DFT results

When a MgCu2-type ZrW<sub>2</sub>(111)/rhombohedral InSe(0001) junction is calculated with r²SCAN+rVV10, the shortest distance across is 2.44 Å and the interface dipole is -1.61 eV.
When a hexagonal Ta<sub>3</sub>AlC<sub>2</sub>(0001)/monoclinic La<sub>2</sub>SiO<sub>5</sub>(010) junction is calculated with r²SCAN+rVV10, the shortest distance across is 2.09 Å and the interface dipole is 2.35 eV.
When a hexagonal LaGa<sub>2</sub>(0001)/corundum-type Cr<sub>2</sub>O<sub>3</sub>(0001) junction is calculated with r²SCAN+rVV10, the shortest distance across is 2.40 Å and the interface dipole is 1.00 eV.
We ran r²SCAN+rVV10 on a hexagonal AuSn(0001)/tetragonal CaHCl(001) junction and found that its shortest distance across is 3.50 Å and its interface dipole is -0.03 eV.
When a full-Heusler Co<sub>2</sub>FeGa(111)/hexagonal Sc<sub>2</sub>O<sub>2</sub>S(0001) junction is calculated with r²SCAN+rVV10, the shortest distance across is 1.94 Å and the interface dipole is 0.38 eV.
We ran r²SCAN+rVV10 on Pm-3m LaSn3(110) on Pbcn AlTaO4(010) and found that its shortest distance across is 2.48 Å and its interface dipole is -0.09 eV.
We ran r²SCAN+rVV10 on a cubic Ir(100)/chalcopyrite CaGeN<sub>2</sub>(001) junction and found that its shortest distance across is 2.01 Å and its interface dipole is 1.70 eV.
We ran r²SCAN+rVV10 on a hexagonal WC(10-10)/spinel ZnRh<sub>2</sub>O<sub>4</sub>(110) junction and found that its shortest distance across is 1.36 Å and its interface dipole is 0.65 eV.
We ran r²SCAN+rVV10 on a tetragonal Ti<sub>3</sub>Ge(110)/orthorhombic Si<sub>2</sub>N<sub>2</sub>O(110) junction and found that its shortest distance across is 1.91 Å and its interface dipole is -0.61 eV.
When a MgCu2-type ZrW<sub>2</sub>(110)/zinc-blende BN(110) junction is calculated with r²SCAN+rVV10, the shortest distance across is 2.05 Å and the interface dipole is -1.15 eV.
When a cubic HfRu(100)/tetragonal AgLaOS(001) junction is calculated with r²SCAN+rVV10, the shortest distance across is 2.54 Å and the interface dipole is -0.03 eV.
We ran r²SCAN+rVV10 on a cubic LaMg<sub>2</sub>(100)/cubic NaF(100) junction and found that its shortest distance across is 2.11 Å and its interface dipole is 2.09 eV.